DFT results

With rev-vdW-DF2, we obtain for the (110) surface plane of IrSi (Pnma) (outer planes as cut: Ir2/Si/Si/Ir2 at depths of 0.0/0.5/0.9/1.4 Å, axes: 5.6 × 3.3 × 6.3 Å) (remark: not checked against measurements) a surface energy (at mid-range chemical potentials) of 2.56 J/m², a surface energy (Si-poor limit) of 2.41 J/m² and a surface energy (Si-rich limit) of 2.71 J/m².
Calculations on a Zn atom (with a share of the trapped electrons; neighbours O at 1.99, 2.08 and 2.16 Å; nearest metal Ga at 2.52 Å; 1.64 Å from the defect) at an O vacancy (charge 0; the missing O was bonded to 1 In, 1 Ga and 1 Zn; nearest metals Ga at 1.4 Å, Zn at 1.6 Å, In at 2.4 Å, Ga at 3.1 Å and In at 3.4 Å) in amorphous In-Ga-Zn oxide (In:Ga:Zn = 1:3:2) with r2SCAN ΔSCF (remark: not checked against measurements; a learned potential made the glass) yield a core-level Zn 2p binding-energy shift (relative to its element's mean in the defect-free film) of -0.11 eV.
With PBEsol on r2SCAN+rVV10 geometries, we obtain for an unsupported w-ZnO(11-20) film (P6_3mc, 10 cation layers) (with 1 H2O taken up on each face per 29 Å² cell) (remark: not checked against measurements) an energy relative to the bulk wurtzite (P63mc) phase and free H2O at 0 K of 59.5 meV per cation.
With r2SCAN+rVV10, we obtain for a lone Ag adatom on the Ru(0001)-(1×1)-H surface with H at the fcc sites a distance to the nearest H atom (at the easiest hop's saddle) of 1.90 Å, a height above the clean surface's outermost atom (at the easiest hop's saddle) of 1.32 Å, a Bader charge (at the easiest hop's saddle) of 0.29 e and a magnitude of its Hirshfeld spin moment (at the easiest hop's saddle) of 0.00 μB.
Calculations on the abstraction TiBr4(g) + CH3(g) → TiBr3(g) + CH3Br(g) with ωB97X-D3(BJ) yield an activation entropy at 298 K and 1 bar (from separated reactants, doublet path) of -104.7 J/(mol K) and a zero-point contribution to the activation enthalpy (from separated reactants, doublet path) of 8.8 kJ/mol.
Calculations on an O atom (neighbours In at 2.08 Å (which has 5 O), In at 2.17 Å (5 O), In at 2.31 Å (6 O), In at 2.42 Å (6 O); 2.47 Å from the defect) at an O vacancy (charge +2; the missing O was bonded to 4 In; nearest metals In at 2.3 Å, In at 2.4 Å, In at 2.4 Å, In at 2.8 Å and In at 3.4 Å) in amorphous mixed oxide of indium, gallium and zinc in the atomic proportions 10:1:1 (1 eV broadening, energy scale calibrated to ZnO's measured peak) with r2SCAN with a full core hole (remark: not checked against measurements; a learned potential made the glass) yield a peak cross-section of the O K-edge absorption (1st of 4 peaks) of 0.89 Mb, a peak cross-section of the O K-edge absorption (2nd of 4 peaks) of 0.69 Mb, a peak cross-section of the O K-edge absorption (3rd of 4 peaks) of 0.59 Mb and a peak cross-section of the O K-edge absorption (4th of 4 peaks) of 0.46 Mb.
With r²SCAN, we obtain for the point defect Li(Co) in CoSi2 (Fm-3m) (remark: not checked against measurements) a solution energy (against bulk Li and bulk Co) of 2.30 eV.
Calculations on ethanol adsorbed on amorphous TiO2 with 4.1 OH per nm² (1.46 nm² cell) with r2SCAN+rVV10 (remark: not checked against measurements; one patch of a glass that a learned potential made) yield a molecular adsorption energy (negative if bound) of -1.24 eV.
With PBEsol, we obtain for ZrO2 + 12.5 at.% La (cation basis), orthorhombic Pbca, antipolar, with 3.12% of O sites empty to balance the dopant charge (stress-free, one quasi-random Zr28La4O62 cell) (remark: not checked against measurements) a shortest edge of the pseudocubic cell of 5.125 Å, a middle edge of the pseudocubic cell of 5.177 Å and a longest edge of the pseudocubic cell of 5.235 Å.
Calculations on an isolated Se⁰–La⁰ atom pair (lowest electronic state found, spin-unrestricted) with scalar-relativistic ωB97M-V (remark: unlike r2SCAN's) yield a net number of unpaired spins (1.1 Å apart) of 1.
With r2SCAN on HSE06 geometries, we obtain for the (Pt(Si)–O(i)) defect complex in diamond cubic Si (Fd-3m) (charge -1, spin 1/2, about Cs symmetry, nucleus: O with 2 Si at 1.61 to 1.63 Å, part of the defect, 3.02 Å from the atom with the most spin) (remark: sensitive to the k-mesh) a quadrupole coupling eQVzz/h of ¹⁷O of -5.06 MHz and a net spin on the atom (in its Voronoi cell) of 0.004 electrons.
With RPBE//r2SCAN+rVV10, we obtain for the reaction O-Zr(C5H5)(NMe2)2* + O3 → O-Zr(NMe2)2(C5H5O3)* (oxidant's insertion; following O-H* + ZrCp(NMe2)3 → O-Zr(C5H5)(NMe2)2* + HNMe2; the grafted Zr is bonded to two O of the surface) on hydroxylated m-ZrO2(-111) with 4.5 bridging OH groups per nm² (1.33 nm² cell) (remark: not checked against measurements; a higher saddle may lie on the way; one determinant describes ozone poorly) a transition-state energy (relative to the separated reactants) of 0.43 eV and a reverse barrier of 0.81 eV.